Simulation summary

1. HfMo2 in Fd-3m: PBEsol (remark: doubtful: the average over energy may be far from the value at the Fermi level itself, and can even change the other way) density of states within about 0.2 eV of the Fermi level 0.523 states/eV per atom
2. Y2Ag4In3 in P-3m1: HLE17 density of states within about 0.2 eV of the Fermi level 0.346 states/eV per atom
3. Ta₅V₄W in P4/mmm: HISS density of states within about 0.2 eV of the Fermi level 1.123 states/eV per atom
4. BaCuPb₂ in Cmcm, same cell size and shape as BaCuSn₂: vdW-DF-cx density of states within about 0.2 eV of the Fermi level 0.441 states/eV per atom
5. Ca2LiAuIn4 in Amm2, on the lattice of Sr2LiAuIn4: HLE17 density of states within about 0.2 eV of the Fermi level 0.445 states/eV per atom
6. AuIn₃Nd in I4mm, same cell size and shape as NdCuIn₃: r2SCAN density of states within about 0.2 eV of the Fermi level 1.088 states/eV per atom, spin polarisation near the Fermi level 70.75 %, largest spin moment on one atom 2.957 μB
7. Ga₃GeRh₄ in R3: optPBE-vdW density of states within about 0.2 eV of the Fermi level 0.556 states/eV per atom
8. TiNb4 in C2/m, +1.6% uniaxial strain along [100]: r2SCAN density of states within about 0.2 eV of the Fermi level 1.315 states/eV per atom, energy relative to the unstrained cell 1.754 meV/atom, uniaxial stress, positive in tension 2.204 GPa
9. Al₂Mo in I4/mmm, same cell size and shape as CoAl₂: r2SCAN density of states within about 0.2 eV of the Fermi level 0.781 states/eV per atom, mean Fermi velocity 3.473 10⁵ m/s
10. Fe₃MnNiPt in Pmm2: SOGGA (remark: doubtful) density of states within about 0.2 eV of the Fermi level 0.915 states/eV per atom, spin polarisation near the Fermi level -15.34 %, largest spin moment on one atom 2.613 μB
11. Ge₂HfSi₂Zr₃ in Pm: r2SCAN density of states within about 0.2 eV of the Fermi level 0.238 states/eV per atom
12. HfS₆SnTa in P3m1, same cell size and shape as HfTaSnSe₆: MS2 density of states within about 0.2 eV of the Fermi level 0.293 states/eV per atom
13. Mn2Co4SiGe in P4/mmm, +1% biaxial strain in the (001) plane: PBEsol density of states within about 0.2 eV of the Fermi level 0.309 states/eV per atom, spin polarisation near the Fermi level 97.75 %, largest spin moment on one atom 3.049 μB, energy relative to the unstrained cell 1.847 meV/atom, mean in-plane stress, positive in tension 2.807 GPa
14. CoGePtSi₃ in R3m: rVV10 density of states within about 0.2 eV of the Fermi level 0.226 states/eV per atom
15. CrNb₄ in C2/m: GAM density of states within about 0.2 eV of the Fermi level 1.263 states/eV per atom
16. MoPt₂W in P4/mmm: PBEsol density of states within about 0.2 eV of the Fermi level 0.800 states/eV per atom, mean Fermi velocity 4.323 10⁵ m/s, shear modulus (Hill average) 161.9 GPa, Young's modulus (Hill average) 414.6 GPa, elastic constant C11 629.6 GPa, elastic constant C12 96.50 GPa